Calculated properties

CH3OH* dissociation to CH3O* + H* on C2H5/Ru(10-15) with 5.9 C2H5 species/nm², A = 1.35 nm² by harmonic transition-state theory on rev-vdW-DF2 (remark: this method missed its lab check on clean surfaces' barriers; the layer has a lower arrangement that the search missed; the search may have missed a lower arrangement of the layer; any barrier to entering the layer is left out) => log10 of the reaction probability per collision from the gas (300 °C, if the layer doesn't block it) -3.8